DFT results

1. triclinic C16H14F2O3S in P1: r2SCAN+rVV10 enthalpy of formation -0.2 eV per atom
2. tetragonal La2MnCdAs2O2 in P-4m2: DFT (r2SCAN) cell volume per atom 20 Å3/atom
3. hexagonal Dy-Mg-In compound DyMgIn in P-62m: DFT (r2SCAN) density of states at the Fermi level 0.13 per eV per atom
4. NpHCl2 in P63/mmc: hybrid DFT (HSE06) computed minimum direct energy gap 3.47 eV